transition-state theory on r2SCAN+rVV10 run on hydrogenated amorphous silicon carbonitride (SiCN:H) with 39% H (modelled as Si36N22C28H54), reaction Si-N + HF → Si-F + H-N of one molecule with one Si-N bond, at one 1.76 Å bond picked for a low transition state, with the attacked Si bonded to 1 H, 1 N and 2 C, and the leaving N to 3 Si at angles of 106° and 117° to the bond (remark: not checked against measurements; the glass is a bond-switching model; the highest of 2 saddles; rough, as the saddle's unstable mode wasn't resolved; no tunnelling or back reaction) finished: log₁₀ A (pre-exponential factor A in s⁻¹, with zero-point correction, 25 °C) = 12.3, log10 of the rate constant in s⁻¹ from the pre-reaction complex at 400 °C = 10.2, log10 of the number of reactions per bond per second at 400 °C when equilibrated with the gas at 1 bar = 6.8, log₁₀ A (pre-exponential factor A in s⁻¹, with zero-point correction, 400 °C) = 12.5, log10 of the rate constant in s⁻¹ from the pre-reaction complex at 900 °C = 11.2, log10 of the number of reactions per bond per second at 900 °C when equilibrated with the gas at 1 bar = 6.4